Computed values

Compound & Space group & Method & Remark & Formation energy [eV per atom] \\
\hline
CdIn2SnAs3P & P1 & PET-OMAD-S (machine-learned potential) & - & -0.13 \\
In3B2SbAs4 & Imm2 & HSE06 hybrid DFT & doubtful: it includes the strain energy of another functional's geometry & 0.12 \\